| Formula | Space group | System | Method | Remark | Result |
|---|---|---|---|---|---|
| Tl<sub>3</sub>ClBr<sub>2</sub> | P-3m1, no. 164 | - | DFT-HSE06 | - | calculated electronic band gap 3.06 eV |
| PtCaH4 | - | (001)-oriented slab, slab thickness of about 10 Å, surface indexed in the ordered cell | HSE12 | - | valence band maximum below the vacuum level 6.98 eV |
| BaNi3P2 | C2/m | (100) surface, 6.6 Å film | DFT-PBEsol | - | electron work function 2.47 eV |
| AgInGeS4 | I-4 | Pb-on-In substitution (Pb_In), substituted fraction x = 1/5 | DFT-r2SCAN | - | cell length a 5.943 angstrom; lattice parameter c 10.01 angstrom; average distance from the dopant site to its 4 nearest neighbors 2.708 angstrom; relative change in mean atomic volume 1.705 % |
| Ba<sub>3</sub>Fe<sub>2</sub>SnO<sub>9</sub> | P4/mmm, no. 123 | neutral V<sub>O</sub> defect (site 4 of 4), supercell size: 30 atoms, reference: pure elements | DFT-PBEsol | - | formation energy 1.64 eV |
| V<sub>3</sub>Se<sub>4</sub>(0001) surface | P6<sub>3</sub>/m, no. 176 | 6.6 Å thick layer | vdW-DF3-opt1 | - | electron work function 4.91 eV |
| Zr<sub>6</sub>PdBi<sub>2</sub> | P31m, no. 157 | neutral V<sub>Zr</sub> defect (13-fold site), supercell size: 27 atoms, reference: pure elements | DFT-HSE06 | doubtful: it includes the strain energy of another functional's geometry | formation energy 2.63 eV |
| NbWS3Te | Pmm2 | Fe substituting for W (6-fold site), 12.5% Fe | OFR2 | - | electronic DOS in a window of about ±0.4 eV centered on the Fermi energy 0.337 states/eV per atom |
| SrNi<sub>2</sub>In<sub>2</sub> | - | (001) slab, around 10 Å in thickness, indices relative to the ordered structure's axes, outermost In exchanged for Al | HISS+SOC | - | calculated electronic band gap 0.00 eV |
| RbIrTe<sub>2</sub>(11-20) surface | R-3m, no. 166 | 10.3 Å thick layer | DFT-HSE06 | - | calculated electronic band gap 0.72 eV |
| chalcopyrite MgGeAs<sub>2</sub> | - | Cu<sub>Ge</sub> defect, substituted fraction x = 1/10 | DFT-HSE06 | - | calculated largest E<sub>g</sub> near the Fermi energy 1.281 eV; calculated electronic gap between occupied and empty levels 0.000 eV |
| Rh2Te | P31m | neutral Te vacancy (site 2 of 2), 27-atom cell, Rh-rich | DFT-HSE06 | doubtful: it includes the strain energy of another functional's geometry | formation energy 3.48 eV |
| NbSe4 | P4/mcc | (100) surface, 11.8 Å film | DFT-r2SCAN | - | electronic DOS in a window of about ±0.2 eV centered on the Fermi energy 0.392 states/eV per atom |
| K<sub>2</sub>CdSiTe<sub>4</sub>(100) surface | I-42m, no. 121 | 4.2 Å thick layer | DFT-PBEsol | - | valence band maximum below the vacuum level 5.19 eV |
| Mg2ZnO3 | P42/mmc | Hg substituting for Zn, 1 in 8 | SCAN0 | - | calculated largest E<sub>g</sub> near the Fermi energy 4.233 eV; calculated electronic gap between occupied and empty levels 4.233 eV |
| D019 Fe<sub>3</sub>Ga | - | Co<sub>Fe</sub> defect, substituted fraction x = 1/18 | DFT-HSE06 | - | electronic DOS in a window of about ±0.4 eV centered on the Fermi energy 0.373 states/eV per atom; spin polarisation in the vicinity of the Fermi level -37.87 %; M<sub>tot</sub> per cell 49.24 Bohr magnetons; maximum local spin moment 3.015 Bohr magnetons |
| BaCuGa<sub>3</sub> | I4mm, no. 107 | neutral V<sub>Cu</sub> defect, supercell size: 25 atoms | DFT (LDA) | - | electronic DOS in a window of about ±0.4 eV centered on the Fermi energy 0.441 states/eV per atom |
| ScCuSe<sub>2</sub> | P-3m1, no. 164 | - | DFT-r2SCAN | - | bulk modulus B<sub>0</sub> 80 GPa |
| Pd<sub>6</sub>Sb<sub>2</sub>P | P31m, no. 157 | neutral Sb<sub>Pd</sub> defect (12-fold site), supercell size: 27 atoms, reference: pure elements | DFT-HSE06 | doubtful: it includes the strain energy of another functional's geometry | formation energy 1.61 eV |
| Hf<sub>2</sub>Au<sub>8</sub>Zn(010) surface | Immm, no. 71 | 9.8 Å thick layer | DFT-PBEsol | - | calculated electronic band gap 0.00 eV |
| InAl<sub>4</sub>P<sub>2</sub>As<sub>3</sub> | I-4m2, no. 119 | Cd<sub>In</sub> defect, substituted fraction x = 1/5 | DFT-r2SCAN | doubtful: the moment doesn't fit the electron count, so bands are partly filled on this k-mesh | M<sub>tot</sub> per cell 0.628 Bohr magnetons; maximum local spin moment 0.045 Bohr magnetons |
| YSc<sub>2</sub>Rh<sub>3</sub> | P4/mmm, no. 123 | Ir<sub>Rh</sub> defect (13-fold site), substituted fraction x = 1/12 | DFT-PBEsol | - | electronic DOS in a window of about ±0.4 eV centered on the Fermi energy 0.439 states/eV per atom |
| ZrTa<sub>5</sub>NiGe<sub>2</sub> | Amm2, no. 38 | - | OFR2 | doubtful: it includes the strain energy of another functional's geometry | formation energy referenced to the P-62m phases of Zr<sub>6</sub>NiGe<sub>2</sub> and Ta<sub>6</sub>NiGe<sub>2</sub> 36.1 meV atom⁻¹ |
| InAl3N3P | P3m1 | S substituting for P, 1 in 4 | DFT-PBEsol | - | electronic DOS in a window of about ±0.4 eV centered on the Fermi energy 0.076 states/eV per atom |